Simulation summary

Lu₃S₂ [No. 166] | HSE | calculated band gap 0.00 eV